Computed values

HISS run on monoclinic HfO₂, Rh incorporated on the Hf sublattice, net magnetization 1 μB (q = -2), 0 μB (q = -3), metastable geometry for q = -3 (remark: a lower electronic state was found; one vibration describes it poorly; the host also self-traps holes; such barriers missed their lab check, and real ones can be far lower) finished: ΔE_b for h⁺ capture (Marcus), initial charge state -3 = 1.73 eV
r2SCAN on HSE06 geometries run on Si, Ta interstitial, charge 0, spin 1/2, about C3v symmetry, nucleus: Si with 4 Si at 2.34 to 2.35 Å, 4.53 Å from the atom with the most spin, mean of 3 alike (remark: sensitive to the k-mesh; the isotropic part lacks core polarization) finished: ²⁹Si isotropic hyperfine coupling constant = -17.1 MHz, anisotropic part b of the silicon-29 hyperfine interaction (where A∥ = a + 2b) = -0.51 MHz
HISS run on oxygen vacancy in amorphous mixed Ga–Zn oxide, metal ratio Ga:Zn = 1:5, averaged across samples (remark: a learned potential made the glass; not checked against measurements) finished: long-range migration enthalpy E_m from the ground-state site, q = +2 = 1.62 eV
LAK on r2SCAN geometries run on amorphous indium gallium zinc oxide with an atomic ratio of In:Ga:Zn = 4:1:1, Ga atom (bonded to 4 O; 2.69 Å from the defect) at an O vacancy holding one H (charge +1; as H on metal; the missing O was bonded to 1 In and 2 Ga; nearest metals Ga at 1.8 Å, In at 2.3 Å, Ga at 2.7 Å, In at 3.6 Å and In at 3.6 Å) (remark: such values missed their lab check; a learned potential made the glass) finished: C_Q(⁷¹Ga) = 30.3 MHz
r2SCAN meta-GGA run on amorphous-phase InGaZnO₄, O atom (bonded to 2 In, 1 Ga and 1 Zn; 3.11 Å from the defect) at an O vacancy (charge 0; the missing O was bonded to 3 In and 1 Ga; nearest metals Ga at 1.8 Å, In at 2.0 Å, In at 2.3 Å, In at 2.6 Å and Ga at 3.6 Å) (remark: not checked against measurements; a learned potential made the glass; it may ionize in a larger cell; with the core hole its sign may differ) finished: O 1s binding energy shift in the initial-state approximation, relative to the O mean in the pristine film = 0.37 eV, O 1s BE shift (initial state only, same atom, defective minus pristine) = -0.01 eV
transition-state theory on rev-vdW-DF2//r2SCAN+rVV10 run on clean (110) facet of Mo, MoO2Cl2 adsorbed on a full inhibitor layer of benzaldehyde (bound by benzaldehyde → C7H5O* + ½ H2; 2.0 per nm²), 1.54 nm² surface unit cell (remark: not checked against measurements; with estimated vibrations) finished: Arrhenius E_a for molecular desorption at 400 °C = 2.13 eV, log10 k_des (k_des in s⁻¹) for desorption of the intact molecule at 250 °C = -2.3, log10 k_des (k_des in s⁻¹) for desorption of the intact molecule at 400 °C = 2.3, log10 k_des (k_des in s⁻¹) for desorption of the intact molecule at 550 °C = 5.1
r2SCAN meta-GGA run on non-crystalline In-Zn oxide of metal composition In:Zn = 1:3, In atom (neighbours O at 2.09, 2.13, 2.14, 2.16 and 2.17 Å; nearest metal Zn at 3.05 Å; 5.27 Å from the defect) at an O vacancy (charge +1; the missing O was bonded to 2 In and 2 Zn; nearest metals In at 1.8 Å, Zn at 2.3 Å, In at 2.6 Å, Zn at 3.2 Å and Zn at 3.3 Å) (remark: not checked against measurements; a learned potential made the glass; it may ionize in a larger cell; this method's Ga and In couplings were 30 to 70% too small in two measured radicals; the isotropic part lacks core polarization; this form is never the stable one in HSE06) finished: a_iso(¹¹⁵In) = 74.5 MHz, smallest-magnitude eigenvalue of the In-115 hyperfine matrix = 72.5 MHz, ¹¹⁵In HFCC (intermediate-magnitude principal component) = 72.9 MHz, ¹¹⁵In A-tensor principal value (largest by absolute value) = 78.2 MHz
transition-state theory on r2SCAN+rVV10 (no better than guessing on published processes) run on Cu₂O(100) at a bridging OH coverage of 5.6 nm⁻² (a proxy for the native oxide on Cu) versus amorphous SiO₂ at a surface OH coverage of 4.1 nm⁻², initial uptake of MoCl5 after the inhibitor ethanol (100 Pa; a layer with a one-molecule gap in each cell wherever it stays), gas-phase precursor at a pressure of 10 Pa (remark: this method missed its lab check on sticking probabilities; first steps on ideal surfaces, not a film's selectivity; one patch of a glass that a learned potential made; the slab has a lower form; this approach missed its lab check on selectivity; uptake on oxidised Cu is rough) finished: base-10 logarithm of the oxidized-Cu-to-SiO₂ uptake rate ratio at 250 °C = 1.0
r2SCAN+rVV10 run on metal–ferroelectric–metal stack (P4mm KNbO₃ (001) film, RuAl (001) electrodes with Ru termination, short-circuited), single-domain NbO₂-terminated slab, 17 cation layers thick, CsCl-type RuAl constrained to the slab's in-plane lattice, abrupt contacts, polarization directed away from the contact where layer numbering starts (remark: not checked against measurements; the electrode is strained by up to 5.8%) finished: average cation Bader charge in cation layer 7 = 2.86 e, average cation Bader charge in cation layer 8 = 0.83 e, average cation Bader charge in cation layer 9 = 2.86 e, average cation Bader charge in cation layer 10 = 0.83 e, average cation Bader charge in cation layer 11 = 2.86 e, average cation Bader charge in cation layer 12 = 0.83 e
r2SCAN ΔSCF on r2SCAN+rVV10 geometries run on dehydrated a-SiO₂ (strained, exposed Si sites, 1.4 free OH nm⁻²), C atom (bonded to 3 H and Si; one of 3 alike) of intact adsorbed SiHMe3, adsorbate coverage of 0.69 per nm² (remark: not checked against measurements; one small patch, and a learned potential made the glass; the surface is metastable, as it has a lower form; at best metastable, as a reacted form is lower) finished: core-level C 1s binding-energy shift (relative to C bonded to 3 H and Si in gaseous SiHMe3) = 0.56 eV, initial-state part of the C 1s shift (relative to C bonded to 3 H and Si in gaseous SiHMe3) = 1.36 eV, final-state (screening) part of the C 1s shift (relative to C bonded to 3 H and Si in gaseous SiHMe3) = -0.80 eV
r2SCAN+rVV10 run on Ru_4 cluster on clean Si-Co-Si-trilayer-terminated CoSi₂(111), unreacted adsorbed state (remark: this method missed its lab check; its magnetic state differs between methods; the flat form isn't level) finished: energy of the heaped or upright form less the flat-lying form = 6.12 eV
ωB97M-V//ωB97X-D3(BJ) run on gas-phase dissociative electron attachment e⁻ + TiCl3(OEt) → TiCl2(OEt)⁻ + Cl (remark: not checked against measurements) finished: 0 K thermochemical threshold energy = 2.42 eV
a mean-field microkinetic model on optB88-vdW//rev-vdW-DF2 (worse than guessing on published processes) run on Ni₂Si thermal ALD (NiCl₂ → SiH₄ → H₂) on Ni-terminated delta-Ni₂Si(100) (b < a < c), doses: 10 Pa for 2 s then 100 Pa for 10 s then 100 Pa for 10 s, with 5 s purges (remark: this model missed its lab check; growth from the precursor alone may be false; some by-products' volatility is assumed; saturation is unsure, as dense layers rebuild the surface; self-limited growth, off the film's composition; the amount may depend on the film's assumed reach) finished: net Ni atom uptake per ALD cycle at 100 °C = 19 atoms/nm², net Si atom uptake per ALD cycle at 100 °C = 37 atoms/nm²
RPBE run on intermetallic RuAl (space group Pm3̄m), pulled along [111] under a steady isostatic pressure of 4 GPa, otherwise free to deform, stress and strain zeroed after pressurization (remark: past the first instability in r2SCAN) finished: true tensile stress σ at ε = 15% = 22.7 GPa, true tensile stress σ at ε = 17.5% = 22.9 GPa, true tensile stress σ at ε = 20% = 22.6 GPa, true tensile stress σ at ε = 22.5% = 22.7 GPa, true tensile stress σ at ε = 25% = 22.8 GPa, true tensile stress σ at ε = 27.5% = 22.8 GPa
B2GP-PLYP-D3(BJ)//ωB97X-D3(BJ) run on gaseous MoO2(NEt2), name: (diethylamido)dioxomolybdenum (remark: not checked against measurements) finished: vertical ionization energy = 7.81 eV, adiabatic IP = 7.48 eV, vertical electron affinity EA_v = 1.23 eV, adiabatic electron affinity (EA_a) = 1.44 eV, vertical detachment energy of the anion = 1.44 eV
CCSD(T)//ωB97X-D3(BJ) run on vapor-phase ligand metathesis of BCl₃ with Al(C₂H₅)₃ giving BCl₂CH₂CH₃ and Al(C₂H₅)₂Cl (remark: not checked against measurements) finished: ΔH_r(T = 298 K) = -127.3 kJ/mol